DFT results

A N dopant on a Te site (N(Te)) in tetradymite-type Bi2Te2Se was studied in r2SCAN+rVV10 with HSE06 band edges, where its transition level above valence band (0/-1) equals 0.00 eV and its transition level below conduction band (0/-1) equals 0.70 eV. A Ti dopant on a Nb site (Ti(Nb)) in monoclinic fergusonite NbLuO4 was studied in r2SCAN with HSE06 band edges, where its emission width at 300 K (electron capture at charge 0) equals 0.66 eV. A (111)-oriented surface of α-Rh2As (terminated by Rh over As) was studied in r²SCAN, where its tensile surface stress averaged over directions equals 1.6 N/m. Within r²SCAN, Cd4HgO5 [#87] is found to have a states at Fermi level with spin-orbit coupling of 0.07 per eV per atom. Within r²SCAN, a (01-11)-oriented surface of Sm2O2Se [#164] (terminated by O over Sm, from the bulk band edges) (remark: 4f levels left out) is found to have an electron affinity of 2.61 eV. Within r²SCAN, a (10-14)-oriented surface of RuAgF6 [#148] (terminated by F over F) is found to have an outer atoms move out from slab middle (F) of 0.05 Å. Within r²SCAN, the (001) surface of CsSi(P2O7)F [P21] (ending in O over Cs) is found to have an outer atoms move out from slab middle (O) of -0.03 Å. Within r2SCAN+rVV10, CuNiSrBa [#160] is found to have a nearest neighbours (Ni–Cu) of 2.44 Å, a nearest neighbours (Sr–Cu) of 3.11 Å and a nearest neighbours (Ba–Ni) of 3.20 Å.